Calculated properties

At the r2SCAN meta-GGA level, Ca2Rh3CuSb4 (P-4m2, #115) shows a permittivity at 633 nm (ε1) of -4.3 and a permittivity at 633 nm (ε2) of 8.4.

According to r2SCAN meta-GGA, Cu2TiTe3 (C2/m) has a permittivity at 633 nm (ε1) of 9.5 and a permittivity at 633 nm (ε2) of 14.

According to r2SCAN meta-GGA, Sr2PtGa2 (C2/m) has a permittivity at 633 nm (ε1) of -8.3 and a permittivity at 633 nm (ε2) of 14.

At the r2SCAN meta-GGA level, Ni5Ir3 (P4/mmm, #123) shows a permittivity at 633 nm (ε1) of -20 and a permittivity at 633 nm (ε2) of 29.

At the r2SCAN meta-GGA level, Mg6IrPt5 (Cmmm, #65) shows a permittivity at 633 nm (ε1) of -12 and a permittivity at 633 nm (ε2) of 17.

According to r2SCAN meta-GGA, MgAlSi (Pnma, #62) has a permittivity at 633 nm (ε1) of 0.25 and a permittivity at 633 nm (ε2) of 19.

At the r2SCAN meta-GGA level, SrCaCu (C2/m) shows a permittivity at 633 nm (ε1) of -8.4 and a permittivity at 633 nm (ε2) of 5.9.

According to r2SCAN meta-GGA, ZnIn8Bi2 (Immm) has a permittivity at 633 nm (ε1) of -33 and a permittivity at 633 nm (ε2) of 24.

At the r2SCAN meta-GGA level, BaAu4Al (C2/m, #12) shows a permittivity at 633 nm (ε1) of -5.7 and a permittivity at 633 nm (ε2) of 16.

At the r2SCAN meta-GGA level, Rh3Zn2In2 (C2/m, #12) shows a permittivity at 633 nm (ε1) of -4.9 and a permittivity at 633 nm (ε2) of 17.

At the r2SCAN meta-GGA level, YSc3Zn2 (Pmc21) shows a permittivity at 633 nm (ε1) of -4.6 and a permittivity at 633 nm (ε2) of 17.

According to r2SCAN meta-GGA, Ca3Au2Zn3 (Cmcm, #63) has a permittivity at 633 nm (ε1) of -8.9 and a permittivity at 633 nm (ε2) of 12.

At the r2SCAN meta-GGA level, Ni9PtGe2 (P4/mmm, #123) shows a permittivity at 633 nm (ε1) of -13 and a permittivity at 633 nm (ε2) of 24.

At the r2SCAN meta-GGA level, YScW4 (F-43m, #216) shows a permittivity at 633 nm (ε1) of 6.7 and a permittivity at 633 nm (ε2) of 30.

According to r2SCAN meta-GGA, L12 NbRh3 has a permittivity at 633 nm (ε1) of 2.2 and a permittivity at 633 nm (ε2) of 43.

At the r2SCAN meta-GGA level, Pt3CuSn (C2/c, #15) shows a permittivity at 633 nm (ε1) of -5.9 and a permittivity at 633 nm (ε2) of 16.

At the r2SCAN meta-GGA level, BaIn2GaGe (Imm2) shows a permittivity at 633 nm (ε1) of -0.01 and a permittivity at 633 nm (ε2) of 25.

At the r2SCAN meta-GGA level, Ca3Ag9In2 (Immm, #71) shows a permittivity at 633 nm (ε1) of -17 and a permittivity at 633 nm (ε2) of 10.

At the r2SCAN meta-GGA level, Pd3PtAl3Ge (R3) shows a permittivity at 633 nm (ε1) of 3.3 and a permittivity at 633 nm (ε2) of 27.

According to r2SCAN meta-GGA, La2Ni4GaAl (P-3m1) has a permittivity at 633 nm (ε1) of -2.2 and a permittivity at 633 nm (ε2) of 18.

At the r2SCAN meta-GGA level, MnCoRhZn (F-43m, #216) shows a permittivity at 633 nm (ε1) of 1.4 and a permittivity at 633 nm (ε2) of 28.

At the r2SCAN meta-GGA level, La2Ag4Zn5 (Fmmm, #69) shows a permittivity at 633 nm (ε1) of -6.2 and a permittivity at 633 nm (ε2) of 17.

At the r2SCAN meta-GGA level, Rb2TaPo3O12 (R-3m, #166) shows a permittivity at 633 nm (ε1) of 4.5 and a permittivity at 633 nm (ε2) of 2.5.

According to r2SCAN meta-GGA, YMgPd (P-62m) has a permittivity at 633 nm (ε1) of -8.0 and a permittivity at 633 nm (ε2) of 14.